r2SCAN gives amorphous Ca₂₄La₄₄Ti₂₆W₆ (remark: a learned potential made the glass) a material density of 4.867 g/cc, a mean coordination number (MCN) of 11.9, an average bond length d_avg of 3.530 angstrom and a formation energy per atom of 0.239 eV per atom.
r2SCAN predicts that glassy 65B₂O₃–27Y₂O₃–8Al₂O₃ (mol%) (remark: a learned potential made the glass) has a static dielectric constant of 8.01.
r²SCAN+rVV10 gives amorphous Si91Al9 oxynitride with 28% N (remark: a learned potential made the glass) a material density of 2.649 g/cc, a Young's modulus of 126 GPa, an average cation coordination number of 4.02, an average bond length d_avg of 1.678 angstrom and a formation energy per atom of -2.35 eV per atom.
r²SCAN+rVV10 predicts that amorphous As₂₃Ge₂₇Sb₁₈Te₃₂ (remark: a learned potential made the glass) has a material density of 5.490 g/cc, a Young's modulus of 29.6 GPa, a mean coordination number (MCN) of 3.03, an average bond length d_avg of 2.663 angstrom and a formation energy per atom of 0.0768 eV per atom.
r2SCAN predicts that amorphous Ge₉Se₉₁ (remark: a learned potential made the glass) has a static dielectric constant of 8.38.
r2SCAN predicts that amorphous Ge₄₀S₄₈Se₁₂ (remark: a learned potential made the glass) has a static dielectric constant of 11.3.
r²SCAN+rVV10 gives amorphous Si₀.₅₂Al₀.₂₉Y₀.₁₉O₁.₇₆ (remark: a learned potential made the glass) a material density of 3.135 g/cc, a Young's modulus of 92.4 GPa, an average cation coordination number of 4.60, an average bond length d_avg of 1.872 angstrom and a formation energy per atom of -3.20 eV per atom.
a learned potential predicts that amorphous Ge19Ga13Se47.6S20.4 has a mass density ρm of 3.833 g/cc, a total atomic number density of 34.45 atoms/nm³ and an average CN of 2.714.
r2SCAN predicts that amorphous Zn₀.₆₇W₀.₂Ge₀.₁₃O₁.₅₃ (remark: a learned potential made the glass) has a static dielectric constant of 13.5.
r2SCAN predicts that amorphous Ge₂₅Se₅₅Te₂₀ (remark: a learned potential made the glass) has a static dielectric constant of 9.87.
r2SCAN gives amorphous Al40.5Mg36Si13.5Ti10 oxide (remark: a learned potential made the glass) a formation energy per atom of -3.032 eV per atom.
r²SCAN+rVV10 gives amorphous Ta₀.₆Nb₀.₄O₂.₅ (remark: a learned potential made the glass) a material density of 6.151 g/cc, a Young's modulus of 77.5 GPa, an average cation coordination number of 5.59, an average bond length d_avg of 1.956 angstrom and a formation energy per atom of -2.95 eV per atom.
r²SCAN+rVV10 gives amorphous Si₀.₂C₀.₅₂N₀.₂₈ (mass density 2.853 g cm⁻³) (remark: a learned potential made the glass) a Young's modulus of 296 GPa, a mean coordination number (MCN) of 3.28, an average bond length d_avg of 1.596 angstrom, a formation energy per atom of -0.0714 eV per atom and a hydrostatic pressure of 4.5 GPa.
r²SCAN+rVV10 gives amorphous La₀.₅Si₀.₂₈Pb₀.₂₂O₁.₅₃ (remark: a learned potential made the glass) a material density of 5.996 g/cc, a Young's modulus of 62.2 GPa, an average cation coordination number of 5.60, an average bond length d_avg of 2.309 angstrom and a formation energy per atom of -3.12 eV per atom.
r²SCAN+rVV10 gives amorphous Si₀.₆₂Na₀.₂₉B₀.₀₉O₁.₅₂ (remark: a learned potential made the glass) an average bond length d_avg of 1.872 angstrom and a formation energy per atom of -2.78 eV per atom.
r²SCAN with HSE06's shift predicts that amorphous Zn₀.₅₈In₀.₂₃W₀.₁₉O₁.₄₉₅ (remark: a learned potential made the glass) has a calculated Tauc gap of 3.24 eV and a refractive index n at λ = 633 nm of 2.047.
r²SCAN+rVV10 gives amorphous H42B27N23C8 at 1.964 g/cm³ (remark: a learned potential made the glass) a Young's modulus of 144 GPa, a mean coordination number (MCN) of 3.55, an average bond length d_avg of 1.512 angstrom, a formation energy per atom of -0.467 eV per atom and a hydrostatic pressure of 8.1 GPa.
r2SCAN predicts that amorphous Zn₀.₅₆Ge₀.₂₄W₀.₂O₁.₆₄ (remark: a learned potential made the glass) has a static dielectric constant of 12.5.
r2SCAN gives amorphous Zr₀.₅Pb₀.₄Ti₀.₁O₁.₆ (remark: a learned potential made the glass) a static dielectric constant of 25.4.
HSE06 gives amorphous La₀.₄₅Si₀.₃₃Al₀.₂₂O₁.₆₆₅ (remark: a learned potential made the glass) a calculated energy gap including band tails of 5.49 eV.
r²SCAN+rVV10 predicts that amorphous C₀.₈₅Si₀.₁H₀.₀₅ (mass density 2.680 g cm⁻³) (remark: a learned potential made the glass) has a Young's modulus of 339 GPa, a mean coordination number (MCN) of 3.43, an average bond length d_avg of 1.582 angstrom, a formation energy per atom of 0.553 eV per atom and a hydrostatic pressure of 4.3 GPa.
r²SCAN with HSE06's shift predicts that amorphous Bi₀.₅Zr₀.₄₁Hf₀.₀₉O₁.₇₅ (remark: a learned potential made the glass) has a calculated Tauc gap of 3.54 eV and a refractive index n at λ = 633 nm of 2.318.
r²SCAN with HSE06's shift predicts that amorphous C₃₀H₅₀O₈Si₁₂ (mass density 2.108 g cm⁻³) (remark: a learned potential made the glass; this method failed a lab check: refractive index) has a refractive index n at λ = 633 nm of 1.957.
r²SCAN+rVV10 gives amorphous Si₀.₅Al₀.₃₅Y₀.₁₅OxNy (N/(N+O) = 0.22) (remark: a learned potential made the glass) a material density of 3.286 g/cc, a Young's modulus of 132 GPa, an average cation coordination number of 4.53, an average bond length d_avg of 1.871 angstrom and a formation energy per atom of -2.73 eV per atom.
r²SCAN with HSE06's shift predicts that amorphous Bi₀.₅Pb₀.₅O₁.₂₅ (remark: a learned potential made the glass) has a calculated Tauc gap of 2.85 eV and a refractive index n at λ = 633 nm of 2.334.
r²SCAN+rVV10 gives amorphous Ge49S27Se24 (remark: a learned potential made the glass) a material density of 4.162 g/cc, a Young's modulus of 32.6 GPa, a mean coordination number (MCN) of 2.94, an average bond length d_avg of 2.404 angstrom and a formation energy per atom of -0.150 eV per atom.
r2SCAN predicts that amorphous Au₁₁Ni₇₉P₁₀ (remark: a learned potential made the glass) has a material density of 10.17 g/cc, a mean coordination number (MCN) of 11.9, an average bond length d_avg of 2.514 angstrom and a formation energy per atom of -0.0311 eV per atom.
r2SCAN gives amorphous La₀.₅Hf₀.₃₆Bi₀.₁₄O₁.₆₈ (remark: a learned potential made the glass) a static dielectric constant of 23.2.
r²SCAN with HSE06's shift predicts that amorphous Si76La24 oxynitride with 25% N (remark: a learned potential made the glass) has a refractive index n at λ = 633 nm of 1.808.
r²SCAN with HSE06's shift predicts that amorphous Si₀.₁Sb₀.₆S₀.₃ (remark: a learned potential made the glass; this method failed a lab check: Tauc gap, between like materials) has a calculated Tauc gap of 0.299 eV.
r²SCAN with HSE06's shift predicts that amorphous Ge₁₁Se₅₀Te₃₉ (remark: a learned potential made the glass) has a refractive index n at λ = 1550 nm of 3.683.
r2SCAN predicts that amorphous Ta₀.₅₅Si₀.₃₁Al₀.₁₄O₂.₂₀₅ (remark: a learned potential made the glass) has a static dielectric constant of 10.1.